Q: What does r2SCAN+rVV10 give for Hg1 O1 Tl1 [No. 12]?
A: The cell volume per atom is 23.0 Å³ per atom.

Task: estimate the r²SCAN result for Al1 La2 Y1 [No. 123] (remark: metallic, and in good metals electrons carry most of the heat).
Answer: ratio of bulk modulus to shear modulus 1.36, longitudinal wave speed c_L 3.89 km/s, transverse acoustic velocity 2.37 km/s, mean sound velocity v_m 2.62 km/s, characteristic Debye temperature Θ 252 K and κ_min 0.50 W/m-K

Q: What does r2SCAN+rVV10 give for C15H15FN4O4 [No. 2]?
A: The zz component of the F electric-field-gradient tensor in its principal axis system is 27.1 ×10²¹ V/m² and the asymmetry parameter of the electric field gradient at F is 0.17.

Q: What does r²SCAN give for In1 Li1 S4 Zr1 [No. 74]?
A: The electron mass parallel to the b-axis is 0.50 mₑ, the effective electron mass in the c direction is 0.52 mₑ and the electron effective mass along [100] is 0.52 mₑ.

Task: estimate the r²SCAN result for Mn3PdPt12 [P4/mmm].
Answer: electronic density of states N(E_F) with SO coupling 0.80 per eV per atom

Q: What does r²SCAN give for Co3 Ge4 Ni1 Y2 [No. 115]?
A: The net spin moment is 0.00 Bohr magnetons per atom.

Task: estimate the r2SCAN+rVV10 shifted to the HSE06 gap result for Br6 Ca1 Rb1 Tl1 [No. 163].
Answer: photon energy hν at the 1 per micron onset of direct absorption 2.91 eV, computed optical absorption onset relative to E_g 0.08 eV, photon energy hν at the 10 per micron onset of direct absorption 3.11 eV, coefficient of direct absorption for 589 nm light 0.00 per μm and photovoltaic efficiency limit of a 0.5 μm film from direct optical transitions 5.7 %

Task: estimate the r²SCAN result for YCu3As2 [P-3m1].
Answer: density 7.33 g/cm³

Task: estimate the r2SCAN shifted to the HSE06 gap+SOC result for FrMgAlF6 [Imma].
Answer: long-wavelength index of refraction 1.47, electronic contribution to the dielectric constant 2.15, index of refraction n for 589 nm light 1.47, zero-frequency electronic birefringence Δn(0) 0.003, optical birefringence at 589 nm 0.003 and V-number 100

Task: estimate the r2SCAN+U result for At1 Ba1 Fe1 O6 [No. 149].
Answer: electron effective mass in the ab plane 0.75 mₑ and effective electron mass in the c direction 1.2 mₑ

Task: estimate the r2SCAN+rVV10 shifted to the HSE06 gap result for I4 Nb4 O1 Te9 [No. 15].
Answer: computed optical absorption onset relative to E_g 0.35 eV, photon energy hν at the 10 per micron onset of direct absorption 2.01 eV, coefficient of direct absorption for 589 nm light 14 per μm and photovoltaic efficiency limit of a 0.5 μm film from direct optical transitions 23.1 %

Task: estimate the r²SCAN result for Pd1 Sb2 Y1 [No. 129].
Answer: CIE L* 73, CIE 1976 a* coordinate 11, b* (CIELAB color) -3 and chroma C* 11

Task: estimate the r²SCAN result for Nb5 Pd1 Rh6 [No. 71].
Answer: 4d-projected electron count per Nb site in the occupied bands 4.1, mean energy of the filled niobium 4d states measured from the Fermi level -2.61 eV, 4d-projected electron count per Rh site in the occupied bands 8.2, mean energy of the filled rhodium 4d states measured from the Fermi level -2.94 eV, 4d-projected electron count per Pd site in the occupied bands 9.1 and mean energy of the filled palladium 4d states measured from the Fermi level -3.62 eV

Task: estimate the r²SCAN result for La2 N6 P2 Sr1 [No. 2].
Answer: E_form -1.18 eV per atom

Task: estimate the r2SCAN+rVV10 result for Cl6 Cs1 Os1 [No. 166].
Answer: basal-plane hole effective mass 7.3 mₑ and hole effective mass along the c axis 21 mₑ

Task: estimate the r2SCAN+rVV10 result for Pb3SnBr6Cl2 [C2/m].
Answer: 6s-projected electron count per Pb site in the occupied bands 2.0, occupied Pb 6s band centre relative to the VBM -6.98 eV, 6p-projected electron count per Pb site in the occupied bands 1.3, 5s-projected electron count per Sn site in the occupied bands 2.0, occupied Sn 5s band centre relative to the VBM -4.93 eV and 5p-projected electron count per Sn site in the occupied bands 1.4